| compound | space group | system | lab value | method | remark | result |
|---|---|---|---|---|---|---|
| GaAlSe₃ | No. 36 | +2% uniaxial strain along [001] | - | BEEF-vdW | doubtful: it relaxed to a cell whose proportions differ from the given one's by over 8% | hole effective mass (harmonic mean over directions) 0.713 m_0; energy relative to the unstrained structure 1.682 meV/atom; applied uniaxial stress (σ > 0 for tension) 1.505 GPa |
| Ba2HgMoO6 | Fm-3m | - | - | r²SCAN+rVV10 | doubtful | hole effective mass (harmonic mean over directions) 0.558 m_0 |
| Al₂SSe₂ | No. 109 | -3.6% uniaxial strain along [110] | - | BLYP | - | hole effective mass (harmonic mean over directions) 0.633 m_0 |
| NaCu2VS4 | P-42m | -1.2% uniaxial strain along [110] | - | TM | doubtful | hole effective mass (harmonic mean over directions) 0.838 m_0 |
| Rb₂ZnF₂I₂ | No. 139 | - | - | DFT-r2SCAN | doubtful | hole effective mass (harmonic mean over directions) 1.153 m_0 |
| Cu₄I₃Cl | No. 215 | -1% biaxial strain in the (001) plane | - | GLLB-SC | - | hole effective mass (harmonic mean over directions) 0.475 m_0 |
| Na₂CuCl₃ | No. 139 | - | - | HSEsol | doubtful | hole effective mass (harmonic mean over directions) 1.215 m_0 |
| MgCd₂Zn₃Te₆ | No. 8 | - | - | vdW-DF-C09 | - | hole effective mass (harmonic mean over directions) 0.215 m_0 |
| Al4Ge4Te3S | Pm | - | - | r²SCAN+D3(BJ) | - | hole effective mass (harmonic mean over directions) 0.415 m_0 |
| orthorhombic tin(II) selenide | No. 62 | +3.38% shear strain between [010] and [001] | unstrained SnSe (orthorhombic, Pnma): hole mass = 0.15 m_e (density-of-states) | GLLB-SC | - | hole effective mass (harmonic mean over directions) 0.343 m_0 |
| monoclinic CaGe₂O₅ | - | - | - | DFT-r2SCAN | - | hole effective mass (harmonic mean over directions) 2.658 m_0; median photon energy of the optical transitions 10.62 eV |
| CsHBr₂ | No. 140 | +0.75% shear strain between [110] and [001] | - | DFT-HSE06 | doubtful | hole effective mass (harmonic mean over directions) 1.429 m_0 |